DFT results

Q: What does AM05 give for tetragonal Ge2NbTa2Zr (P4mm, tetragonal)?
A: The DOS within ~0.4 eV of EF is 0.466 states/eV per atom.

Task: estimate the PBEsol+D3 result for rhombohedral Al3InP2Sb2 (11-20) (R3m, rhombohedral) (4.2 Å film).
Answer: electron affinity (EA) 3.6 eV

Q: What does mBEEF give for a neutral Ta vacancy in K3ZrTa2O9 (P-3m1) (30-atom cell)?
A: The DOS within ~0.4 eV of EF is 0.360 states/eV per atom.

Q: What does r²SCAN give for orthorhombic As2Mg (Pna21, orthorhombic)?
A: The formation energy is -0.4 eV/atom.

Task: estimate the PBEsol result for tetragonal F6MoSr (110) (I4/m, tetragonal) (8.7 Å film).
Answer: mean nearest-neighbour distance 1.995 Å, height difference between the highest and lowest nuclei in the film 8.387 Å and minimum distance between any two atoms 1.854 Å

Task: estimate the OFR2 result for a neutral N interstitial in Zr2Rh3Si (R-3m) (24-atom cell, from the pure elements) (remark: doubtful: it includes the strain energy of another functional's geometry).
Answer: energy of formation -0.4 eV

Q: What does r²SCAN give for the neutral point defect V_Se (site 2 of 4) in triclinic Pb7Se8Sn (P-1, triclinic) (32-atom cell)?
A: The average outward displacement of the defect's nearest neighbors is -0.097 Å and the maximum change in position of a host atom is 0.315 Å.

Q: What does r²SCAN give for tetragonal CdHgTe4Zn2 (I-4, tetragonal)?
A: The B0 is 45 GPa.

Q: What does HSE06 give for Zr substituting for Ta (site 1 of 3) in Ta5In (C2/m) (1 in 20)?
A: The substitutional energy is -0.1 eV.

Q: What does r²SCAN give for Cr12CoRu3 (Fm-3)?
A: The mass density is 8.686 g cm⁻³, the mean nearest-neighbour distance is 2.270 Å, the lattice parameter along the a axis is 9.102 Å, the average distance between Ru and its 12 nearest neighbours is 2.566 Å and the average distance between Co and its 12 nearest neighbours is 2.480 Å.

Q: What does PBEsol give for a neutral La vacancy (next to 3 P and 3 S) in La8P4S3 (C2/m) (30-atom cell)?
A: The DOS within ~0.4 eV of EF is 0.552 states/eV per atom.

Q: What does r²SCAN give for the neutral point defect V_Mg (site 1 of 3) in tetragonal InMg5Rh4 (P4/mmm, tetragonal) (40-atom cell)?
A: The average outward displacement of the defect's nearest neighbors is -0.078 Å and the maximum change in position of a host atom is 0.135 Å.

Q: What does PBEsol give for the point defect Al_Ta in trigonal Ba3O9SrTa2 (P-3m1, trigonal) (1 in 4)?
A: The computed maximum bandgap in the neighbourhood of the Fermi energy is 3.168 eV and the computed electronic gap between occupied and empty levels is 0.000 eV.

Q: What does mBEEF give for a neutral Rh vacancy in Rh2AuIn (P4/mmm) (32-atom cell)?
A: The DOS within ~0.4 eV of EF is 0.771 states/eV per atom.

Task: estimate the r2SCAN+D3(BJ) result for the point defect Nb_Hf in monoclinic BiHf2NaO6 (C2/m, monoclinic) (1 in 6).
Answer: net μ_spin per cell 1 Bohr magnetons

Q: What does HSE06 give for the (100) surface of MgPb2SSe2 (Imm2) (10.2 Å film)?
A: The ionization potential is 4.4 eV.

Q: What does PBEsol give for the point defect Ni_Ge (site 1 of 3) in orthorhombic AlGe4La2Zn3 (C222, orthorhombic) (1 in 12)?
A: The DOS within ~0.4 eV of EF is 0.392 states/eV per atom.

Task: estimate the HSE06 result for tetragonal MgNiSi (100) (P4/nmm, tetragonal) (3.8 Å film).
Answer: computed band gap 0.0 eV

Q: What does r2SCAN+SOC give for the neutral point defect V_Sn (site 1 of 2) in tetragonal In2Ir5Sn5 (I4mm, tetragonal) (36-atom cell) (remark: doubtful: the average over energy may be far from the value at the Fermi level itself, and can even change the other way)?
A: The DOS within ~0.4 eV of EF is 0.402 states/eV per atom.

Q: What does r²SCAN give for the neutral point defect H_i in tetragonal GeMn2Ni (P4/mmm, tetragonal) (32-atom cell, from the pure elements)?
A: The energy of formation is 0.0 eV.

Task: estimate the HISS result for monoclinic In3La2Rh2 (C2/m, monoclinic).
Answer: DOS within ~0.4 eV of EF 0.498 states/eV per atom

Task: estimate the PBEsol result for hexagonal Co2Ge2Ni (11-20) (P-6m2, hexagonal) (5.8 Å film) (remark: not the ground state).
Answer: DOS within ~0.2 eV of EF 0.983 states/eV per atom, spin polarization near the Fermi level -45.43 % and maximum site-projected spin moment 0.998 Bohr magnetons

Task: estimate the r²SCAN result for the point defect Cu_Ir in rutile iridium oxide (1 in 16).
Answer: DOS within ~0.4 eV of EF 0.481 states/eV per atom, spin polarization near the Fermi level -4.83 %, net μ_spin per cell 2.834 Bohr magnetons and maximum site-projected spin moment 0.817 Bohr magnetons

Task: estimate the PBEsol result for the point defect Cu_Pd in hexagonal Al3BaPd2 (P6/mmm, hexagonal) (1 in 12).
Answer: DOS within ~0.4 eV of EF 0.603 states/eV per atom